DFT results

Ba4H4ICl3 (No. 99); r2SCAN+rVV10; effective mass of holes in the a–b plane: 6.2 m₀; hole effective mass along c: 0.91 m₀
Sc2Mg3In intermetallic (No. 69); r2SCAN; shear modulus μ: 38.0 GPa; Young modulus: 92.3 GPa; Poisson's ratio: 0.22; D_calc: 3.37 g cm⁻³; incompressibility K: 54.0 GPa; universal elastic anisotropy (AU): 0.11
CrMnRhZn intermetallic (No. 216); r2SCAN; electronic density of states at the Fermi level N(EF): 0.35 per eV per atom
Sc2HfCu3 intermetallic (No. 65); r2SCAN; interband ε2 at 3 eV: 8.6; interband ε2 at 5 eV: 7.6
cesium thallium magnesium fluoride (CsTl2MgF5) (No. 71); r2SCAN; F 2p PDOS per atom integrated over occupied states: 5.7; mean energy of the filled fluorine 2p states measured from the valence band edge: -2.15 eV
Au10Zn6Ga intermetallic (No. 162); r2SCAN; interband ε2 averaged over 800–2500 nm: 50
MgGa3 intermetallic (No. 139); r2SCAN; electronic density of states at the Fermi level N(EF): 0.33 per eV per atom
PbO (lead(II) oxide) (No. 42); r2SCAN+rVV10; in-plane electron mass: 0.37 m₀; electron effective mass mn* (density of states): 1.3 m₀; CB effective density of states at room temperature: 3.9e+19 per cm³; energy distance from the lowest conduction band to the next: 0.91 eV; effective mass (holes): 1.0 m₀; in-plane hole mass: 2.4 m₀
LaSbOSe2 (P4/nmm); r2SCAN+rVV10; average La Bader charge: 2.05 e; average Sb Bader charge: 1.00 e; average O Bader charge: -1.34 e; average Se Bader charge: -0.86 e
lead vanadium fluoride (Pb2VF8) (No. 12); r2SCAN+U; electron effective mass mn* (density of states): 19 m₀; CB effective density of states at room temperature: 2.2e+21 per cm³; gap to the next-higher conduction band in the same spin channel: 0.00 eV; effective mass (holes): 7.7 m₀; hole density-of-states effective mass: 7.3 m₀; hole effective density of states (Nv) at room temperature: 5e+20 per cm³
niobium osmium telluride (NbOsTe4) (No. 31); r2SCAN+rVV10; minimum osmium–tellurium bond distance d_min: 2.67 angstrom; minimum niobium–tellurium bond distance d_min: 2.68 angstrom
LaCrSeO6 (No. 163); r2SCAN+U shifted to the HSE06 gap; long-wavelength refractive index: 1.99; high-frequency dielectric constant: 3.94; refractive index n (λ = 589 nm): 2.03; optical anisotropy Δn in the long-wavelength limit: 0.068; birefringence at a wavelength of 589 nm: 0.083; Abbe number: 32
Zr4MoIn3 (P4/mmm); r2SCAN; electronic density of states at the Fermi level N(EF): 0.72 per eV per atom
barium calcium zinc arsenide (BaCaZnAs2) (No. 36); r2SCAN+rVV10; electron effective mass mn* (density of states): 0.45 m₀; CB effective density of states at room temperature: 7.5e+18 per cm³; energy distance from the lowest conduction band to the next: 1.09 eV; effective mass (holes): 0.49 m₀; hole density-of-states effective mass: 0.83 m₀; hole effective density of states (Nv) at room temperature: 1.9e+19 per cm³
C16H17N (No. 4); r2SCAN+rVV10; formation energy relative to the convex hull: 169 meV/atom; crystal binding energy relative to isolated atoms: 4.94 eV atom⁻¹; D_calc: 1.20 g cm⁻³
potassium gold phosphide (K5AuP2) (No. 194); r2SCAN+rVV10; electron effective mass mn* (density of states): 0.34 m₀; CB effective density of states at room temperature: 4.9e+18 per cm³; energy distance from the lowest conduction band to the next: 0.65 eV; effective mass (holes): 3.5 m₀; hole density-of-states effective mass: 10 m₀; hole effective density of states (Nv) at room temperature: 8.3e+20 per cm³